r2SCAN+rVV10 predicts that Na2BeF4 (Pnma) has a lowest optical vibration at Γ of -67 cm⁻¹ and a highest vibration at Γ, with the longitudinal shift of 939 cm⁻¹.
DD-r2SCANH with spin-orbit coupling predicts that LiBrCl2 (C2/m) has a theoretical band gap of 3.71 eV.
r2SCAN gives KMg2Zn2P3 (R-3m) a theoretical band gap of 0.59 eV.
r2SCAN predicts that Li3PdPt2 (P-3m1) has an energy of formation of -0.56 eV per atom.
TASK gives silver tetrabromomercurate(II) (Ag2HgBr4) (P-42m) a theoretical excess of the least direct gap over the band gap in TASK of 0.00 eV.
r2SCAN gives CaCuO3 (Pm-3m) a volume of 10.5 Å³ per atom.
r2SCAN predicts that LiSi8 (Pmm2) has a density of 2.32 g/cm³, a cohesive energy of 4.27 eV/atom and a states at Fermi level of 0.308 per eV per atom.
r2SCAN predicts that Na2PbF6 (P-31m) has a net moment of 0.00 μB per atom.
the Bethe-Salpeter equation for an X-ray absorption spectrum (on r2SCAN's bands) gives (NO2)PF6 (Cmmm) a cross-section at the first peak of the N K edge by the Bethe-Salpeter equation of 14.958 Mb.
r2SCAN gives alpha-SnSe (Pnma) a hole mass in the heaviest direction of 0.70 mₑ, a holes' distance to the next band at their edge of 0.38 eV, an electrons' least distance to the next band, among the states near their edge of 0.56 eV, a holes' least distance to the next band, among the states near their edge of 0.03 eV, a hole mass in the lightest direction within the layers in r2SCAN of 0.17 mₑ and a ratio of the heaviest to the lightest hole mass within the layers in r2SCAN of 1.1. When it is measured, the hole mass is 0.15 m_e (orthorhombic, density-of-states).
r2SCAN+rVV10 predicts that BaRh2Ga2 (I4/mmm) has a spin polarisation of the current, negative for the minority spin of 0.0 %, a root-mean-square Fermi velocity of 4.56 10⁵ m/s, a lowest plasma frequency of any direction of 2.68 eV, a resistivity times mean free path of 32.9 10⁻¹⁶ Ω m², a resistivity times mean free path, along the best axis of 28.2 10⁻¹⁶ Ω m² and a resistivity times mean free path, along the worst axis of 35.8 10⁻¹⁶ Ω m².
r2SCAN+rVV10 with independent particles and HSE06's gap, at 589 nm predicts that CuMgBO3 (P2_1/m) has a birefringence at 589 nm, if that lies below the direct gap of 0.380 and a refractive index at 589 nm, if that lies below the direct gap of 2.10.